Calculated properties

ordered Zr0.5Ti0.5Se2 in P2/m, #10, ultrathin sheet, number of layers: 3 by r2SCAN+D3(BJ) (remark: doubtful) → density of states within about 0.2 eV of the Fermi level 0.111 states/eV per atom
BaSrHgAs2 in P3m1, #156 by PBEsol (remark: doubtful) → density of states within about 0.2 eV of the Fermi level 0.108 states/eV per atom
MoGe2 (molybdenum digermanide), (001) surface slab, approximately 12 Å thick, with Si on the outermost Ge sites by PBEsol → density of states within about 0.2 eV of the Fermi level 0.530 states/eV per atom
InAlSe2Te in Cm, #8 by PBE+D3(BJ) → density of states within about 0.2 eV of the Fermi level 0.137 states/eV per atom
rock-salt TiN in Fm-3m, (110) surface, 7.4 Å film by r2SCAN → density of states within about 0.2 eV of the Fermi level 0.462 states/eV per atom
TiSi (titanium monosilicide), (100) surface slab, approximately 7 Å thick, with V on the outermost Ti sites by r2SCAN+rVV10 → density of states within about 0.2 eV of the Fermi level 0.832 states/eV per atom, spin polarisation near the Fermi level 0.95 %, largest spin moment on one atom 1.873 μB
W2Mo5 in C2/m, (110) surface, 8.7 Å film by PBE → density of states within about 0.2 eV of the Fermi level 0.886 states/eV per atom
BaSrCuO3 in Pmmn, (100) surface, 7.4 Å film by PBE → density of states within about 0.2 eV of the Fermi level 0.219 states/eV per atom, largest spin moment on one atom 0.085 μB, spin polarisation near the Fermi level 21.60 %